When a sheet of HfZrSe2Te2 (+1.5% biaxial strain in its plane) is calculated with CHGNet 0.3.0 (machine-learned potential), the elastic strain energy is 1.406 meV per atom and the mean in-plane 2D stress (positive = tensile) is 0.347 N/m.
We ran GGA-PBEsol on MgZnO2 (Pmmn) (-2% biaxial strain in the (010) plane) and found that its elastic strain energy is 7.638 meV per atom and its half-trace of the in-plane stress tensor (compression negative) is -6.562 GPa.
When HgS (P6_3mc) (+3.38% shear strain between [11-20] and [1-100]) is calculated with Stillinger-Weber (force field), the elastic strain energy is 2.179 meV per atom and the τ_shear is 0.819 GPa.
When LaPd5 (P6/mmm) (+1.5% biaxial strain in the (0001) plane) is calculated with SCAN (remark: doubtful), the elastic strain energy is 4.930 meV per atom.
We ran PET-OMat-S (machine-learned potential) on TaNb7C8 (P2/m) (+2% biaxial strain in the (001) plane) and found that its elastic strain energy is 12.81 meV per atom and its half-trace of the in-plane stress tensor (compression negative) is 9.053 GPa.
We ran GFN1-xTB (tight binding) on Ga2AlP3 (I-4m2) (+1% biaxial strain in the (110) plane) and found that its elastic strain energy is 1.407 meV per atom and its half-trace of the in-plane stress tensor (compression negative) is 1.013 GPa.
When LiBiTeO6 (Imma) (+1.5% biaxial strain in the (001) plane) is calculated with PET-OMat-S+D3(BJ) (machine-learned potential), the elastic strain energy is 3.831 meV per atom and the half-trace of the in-plane stress tensor (compression negative) is 2.500 GPa.
We ran PET-OMat-S+D3(BJ) (machine-learned potential) on W3MoSe8 (Pmm2) (-1.5% uniaxial strain along [010]) and found that its elastic strain energy is 0.900 meV per atom and its longitudinal stress in uniaxial tension (+) or compression (−) is -1.000 GPa.